Calculated properties

[r2SCAN+rVV10] BaCaRhGa (R3m): real relative permittivity (n² − k²) at 633 nm = -5.5, Im(ε) at 633 nm = 11
[r2SCAN] Zr4CSb2As (P-3m1): real relative permittivity (n² − k²) at 633 nm = 3.0, Im(ε) at 633 nm = 24
[r2SCAN+U] Ni2F5 (C2/m): real relative permittivity (n² − k²) at 633 nm = 0.91, Im(ε) at 633 nm = 2.6
[r2SCAN] YPt5Al (P4/mmm): real relative permittivity (n² − k²) at 633 nm = 6.7, Im(ε) at 633 nm = 22
[r2SCAN+rVV10] BaMgBiSb (I4/mmm, #139): real relative permittivity (n² − k²) at 633 nm = 7.8, Im(ε) at 633 nm = 3.1
[r2SCAN] AuZn2 (Cmcm, #63): real relative permittivity (n² − k²) at 633 nm = -13, Im(ε) at 633 nm = 18
[r2SCAN+rVV10] Pt2RhSe6 (C2/m, #12): real relative permittivity (n² − k²) at 633 nm = 8.1, Im(ε) at 633 nm = 20
[r2SCAN] TiTaFeRu (P4mm, #99): real relative permittivity (n² − k²) at 633 nm = 9.7, Im(ε) at 633 nm = 31
[r2SCAN] La6FeNiIn2 (I4mm, #107): real relative permittivity (n² − k²) at 633 nm = -0.82, Im(ε) at 633 nm = 18
[r2SCAN] BaCaSn3 (Cmce, #64): real relative permittivity (n² − k²) at 633 nm = 8.7, Im(ε) at 633 nm = 23
[r2SCAN] Sc4Rh2CuZn (R-3m): real relative permittivity (n² − k²) at 633 nm = -1.0, Im(ε) at 633 nm = 8.3
[r2SCAN] ScAgGa (Imm2): real relative permittivity (n² − k²) at 633 nm = -4.6, Im(ε) at 633 nm = 16
[r2SCAN] Ir2PtGe4 (C2/m, #12): real relative permittivity (n² − k²) at 633 nm = 9.0, Im(ε) at 633 nm = 19
[r2SCAN] Ca2MgIn6 (P6/mmm): real relative permittivity (n² − k²) at 633 nm = -17, Im(ε) at 633 nm = 22
[r2SCAN] Zr5Sn2C3 (R-3m): real relative permittivity (n² − k²) at 633 nm = 3.7, Im(ε) at 633 nm = 18
[r2SCAN] HfRh7As2 (I4/mmm): real relative permittivity (n² − k²) at 633 nm = 1.4, Im(ε) at 633 nm = 26
[r2SCAN+rVV10] Cs4RbCa3Br12 (Im-3m): real relative permittivity (n² − k²) at 633 nm = 2.7, Im(ε) at 633 nm = 0.01
[r2SCAN] BaPdPtSn (R3m): real relative permittivity (n² − k²) at 633 nm = -2.1, Im(ε) at 633 nm = 9.1
[r2SCAN] BaCuZn4 (C2/m, #12): real relative permittivity (n² − k²) at 633 nm = -7.9, Im(ε) at 633 nm = 21
[r2SCAN] ScZr5Rh6 (Cmmm): real relative permittivity (n² − k²) at 633 nm = -2.2, Im(ε) at 633 nm = 11
[r2SCAN] PdPt2Zn8 (Immm, #71): real relative permittivity (n² − k²) at 633 nm = -16, Im(ε) at 633 nm = 15
[r2SCAN+rVV10] BaRh4Sb12 (Im-3): real relative permittivity (n² − k²) at 633 nm = 21, Im(ε) at 633 nm = 29
[r2SCAN] Y2ScCu4Ge2Si2 (Immm, #71): real relative permittivity (n² − k²) at 633 nm = 6.2, Im(ε) at 633 nm = 21
[r2SCAN] PtAu5 (Cmmm, #65): real relative permittivity (n² − k²) at 633 nm = -8.8, Im(ε) at 633 nm = 15
[r2SCAN] WTeS (F-43m, #216): real relative permittivity (n² − k²) at 633 nm = 7.2, Im(ε) at 633 nm = 4.9
[r2SCAN] BaMg2Ge2 (I4/mmm): real relative permittivity (n² − k²) at 633 nm = 11, Im(ε) at 633 nm = 18
[r2SCAN] Ca4RhSn8 (Pmm2, #25): real relative permittivity (n² − k²) at 633 nm = -13, Im(ε) at 633 nm = 14
[r2SCAN] ZrWGe (Pnma, #62): real relative permittivity (n² − k²) at 633 nm = 5.3, Im(ε) at 633 nm = 20
[r2SCAN] Ba2CuZn2 (C2/m, #12): real relative permittivity (n² − k²) at 633 nm = -10, Im(ε) at 633 nm = 9.5
[r2SCAN] Pd9Sn2Sb (P4/mmm, #123): real relative permittivity (n² − k²) at 633 nm = -10, Im(ε) at 633 nm = 35
[r2SCAN] Zr5PtZn4 (P4/mmm, #123): real relative permittivity (n² − k²) at 633 nm = 1.6, Im(ε) at 633 nm = 24
[r2SCAN] Y2AgZnAs2O2 (P-4m2, #115): real relative permittivity (n² − k²) at 633 nm = 3.2, Im(ε) at 633 nm = 1.6